First-principles data

crystal; case; method; remark; result
Cl-covered Si(001)-(2×1) whose reaction site has one P atom directly underneath; reaction H(g) + Cl* → HCl(g) (abstraction by a radical) at a surface Si atom, 2.36 nm² supercell; r2SCAN+rVV10; -; "R(H-Cl) in the transition-state geometry, new bond 1.71 Å; transition-state interatomic distance of the Si–Cl bond broken in the reaction 2.20 Å; lower bound on ν‡ (imaginary mode, absolute value) 888 cm^-1"
methylated a-SiO₂ (SiOCH model) with 2.8 Si-CH₃ and 1.4 OH per nm²; reaction O-H* + SiHCl3 → O-SiHCl2* + HCl, surface cell area 1.45 nm²; r2SCAN+rVV10; "one patch of a glass that a learned potential made; the slab may have a lower form"; "H–Cl separation at the saddle point for the bond that forms 1.87 Å; Si–O separation at the saddle point for the bond that forms 1.78 Å; O–H separation at the saddle point for the bond that breaks 1.03 Å; Si–Cl separation at the saddle point for the bond that breaks 2.42 Å; lower limit on the imaginary-mode wavenumber at the TS 99 cm^-1; ΔE_ZPE of the transition state with respect to the isolated reactants -0.01 eV"
hydroxylated α-Al2O3(0001), with 5.1 terminal OH and 5.1 bridging OH per nm²; reaction O-H* + HfCl4 → O-HfCl3* + HCl (first ligand exchange), 1.37 nm² cell; r2SCAN+rVV10; -; "saddle-point distance R(H···Cl) of the bond formed in the reaction 1.41 Å; saddle-point distance R(Hf···O) of the bond formed in the reaction 2.34 Å; saddle-point distance R(O···H) of the bond broken in the reaction 1.46 Å; saddle-point distance R(Hf···Cl) of the bond broken in the reaction 3.45 Å; imaginary wavenumber of the transition state (lower limit) 270 cm^-1"
amorphous WO₃ surface bearing 4.1 OH groups per square nanometer, a model of the native oxide on W metal; reaction O-H* + MoCl5 → O-MoCl4* + HCl, surface cell area 1.46 nm²; r2SCAN+rVV10; one patch of a glass that a learned potential made; "H–Cl separation at the saddle point for the bond that forms 1.30 Å; Mo–O separation at the saddle point for the bond that forms 1.98 Å; O–H separation at the saddle point for the bond that breaks 2.55 Å; Mo–Cl separation at the saddle point for the bond that breaks 3.50 Å; lower limit on the imaginary-mode wavenumber at the TS 33 cm^-1; ΔE_ZPE of the transition state with respect to the isolated reactants -0.05 eV"
Si(111), with one H on each top Si atom; "reaction Si-H* + Si2Cl6 → Si-Si(SiCl3)Cl2* + HCl (ligand exchange on a hydrogen-ended surface; SiCl3 = trichlorosilyl), 1.15 nm² cell"; r2SCAN+rVV10; -; "saddle-point distance R(H···Cl) of the bond formed in the reaction 1.74 Å; Si-Si distance at the transition state (a bond that the reaction forms) 2.84 Å; saddle-point distance R(Si···H) of the bond broken in the reaction 1.81 Å; saddle-point distance R(Si···Cl) of the bond broken in the reaction 2.72 Å; imaginary wavenumber of the transition state (lower limit) 783 cm^-1"
amorphous InGaZnO4 with 6.9 OH per nm²; "reaction O-H* + O-AlCl2* → (O)2AlCl* + HCl (later ligand exchange; following O-H* + AlCl3 → O-AlCl2* + HCl; the grafted Al is bonded to one O and one OH of the surface), 1.16 nm² cell"; r2SCAN+rVV10; "one patch of a glass that a learned potential made; the saddle covers only part of the step"; "R(H-Cl) in the transition-state geometry, new bond 2.69 Å; R(Al-O) in the transition-state geometry, new bond 2.49 Å; transition-state interatomic distance of the O–H bond broken in the reaction 0.97 Å; transition-state interatomic distance of the Al–Cl bond broken in the reaction 2.43 Å; lower bound on ν‡ (imaginary mode, absolute value) 129 cm^-1"
anatase TiO₂(001) surface hydroxylated with 4.7 singly coordinated (terminal) OH per nm²; reaction O-H* + TiCl4 → O-TiCl3* + HCl (first ligand exchange), 1.28 nm² supercell; r2SCAN+rVV10; other bonds change too; "R(H-Cl) in the transition-state geometry, new bond 1.49 Å; R(Ti-O) in the transition-state geometry, new bond 1.76 Å; transition-state interatomic distance of the O–H bond broken in the reaction 1.25 Å; transition-state interatomic distance of the Ti–Cl bond broken in the reaction 3.64 Å; lower bound on ν‡ (imaginary mode, absolute value) 78 cm^-1"
4H-SiC(0001), with one H on each top Si atom; "reaction Si-H* + Si2Cl6 → Si-Si(SiCl3)Cl2* + HCl (ligand exchange on a hydrogen-ended surface; SiCl3 = trichlorosilyl), cell area 0.98 nm²"; r2SCAN+rVV10; on the hexagonally stacked one of this polytype's two terraces; "saddle-point distance R(H···Cl) of the bond formed in the reaction 1.65 Å; Si-Si distance at the transition state (a bond that the reaction forms) 3.21 Å; saddle-point distance R(Si···H) of the bond broken in the reaction 2.02 Å; saddle-point distance R(Si···Cl) of the bond broken in the reaction 2.74 Å; imaginary wavenumber of the transition state (lower limit) 920 cm^-1"
TiN(111), with a full layer of O in the places of the next N, and H on one O in three; reaction O-H* + HfCl4 → O-HfCl3* + HCl (first ligand exchange), 0.93 nm² supercell; r2SCAN+rVV10; -; "R(H-Cl) in the transition-state geometry, new bond 1.35 Å; R(Hf-O) in the transition-state geometry, new bond 2.92 Å; transition-state interatomic distance of the O–H bond broken in the reaction 1.56 Å; transition-state interatomic distance of the Hf–Cl bond broken in the reaction 2.79 Å; lower bound on ν‡ (imaginary mode, absolute value) 110 cm^-1"
hydroxylated (001) surface of monoclinic HfO₂, bearing 7.6 bridging OH groups per square nanometre; reaction O-H* + TaCl5 → O-TaCl4* + HCl (first ligand exchange), 1.06 nm² supercell; r2SCAN+rVV10; -; "R(H-Cl) in the transition-state geometry, new bond 1.48 Å; R(Ta-O) in the transition-state geometry, new bond 2.00 Å; transition-state interatomic distance of the O–H bond broken in the reaction 1.27 Å; transition-state interatomic distance of the Ta–Cl bond broken in the reaction 2.92 Å; lower bound on ν‡ (imaginary mode, absolute value) 572 cm^-1"
diamond(111), with one H on each top C atom; reaction C-H* + HfCl4 → C-HfCl3* + HCl (ligand exchange on a hydrogen-ended surface), 0.88 nm² cell; r2SCAN+rVV10; -; "R(H-Cl) in the transition-state geometry, new bond 1.36 Å; R(Hf-C) in the transition-state geometry, new bond 2.56 Å; transition-state interatomic distance of the C–H bond broken in the reaction 2.19 Å; transition-state interatomic distance of the Hf–Cl bond broken in the reaction 2.76 Å; lower bound on ν‡ (imaginary mode, absolute value) 147 cm^-1"